reaction Ti(N(CH3)2)2Cl2* → Ti(N(CH3)2)2Cl* + Cl* on Al-terminated Al3Ti(110) | r²SCAN+rVV10//rev-vdW-DF2 (remark: this method puts whole depositions too far uphill) | reaction energy relative to isolated adsorbed species, without coadsorbate interactions: 0.16 eV
monoclinic HfO2 in P2_1/c, magnesium atom occupying a hafnium lattice site neighboring a vacancy on the oxygen sublattice, charge -1, spin 1/2, on the O site with 3 Hf at a mean 2.08 Å, about C1 symmetry | DD-PBE0 on HSE06 geometries | net unpaired spin on all hafnium atoms combined: 0.61 electrons | net unpaired spin on all magnesium atoms combined: 0.07 electrons | net unpaired spin on all oxygen atoms combined: 0.32 electrons
Pca2₁ Hf0.5Zr0.5O2 with La on 12.5% and Ta on 12.5% of the cation sites, stress-free, one quasi-random Hf12Zr12La4Ta4O64 cell | r²SCAN+rVV10 (remark: not checked against measurements; the polar phase is strongly distorted) | cell parameter a: 5.363 Å | lattice constant b: 5.106 Å | unit-cell dimension along the c axis: 5.160 Å
ZrO2(-111) (monoclinic, clean surface), C atom (bonded to 2 H, O and C) of intact adsorbed EtOH, coverage 0.75 per nm² | r²SCAN+rVV10 | d(C–H): 1.09 Å | d(C–O): 1.43 Å | carbon–carbon bond length: 1.51 Å | height relative to the topmost heavy atom of the surface before adsorption: 1.9 Å